formula & system & theory & remark & trap energy ET − EV for the +1/0 transition, with respect to the a-SiO2 valence band [eV] & trap level (+1/0) below EC of a-SiO2 [eV] \\
\hline
O vacancy near the SiO2/4H-SiC interface on the polar basal-plane faces & d = 5.0 Å into a-SiO2 from interface 1, 4H-SiC(0001) Si face / a-SiO2, 2 Si nearest neighbors & HSE06 & one site in one model; one charge is only metastable; this method missed its lab check & 1.74 & 5.73 \\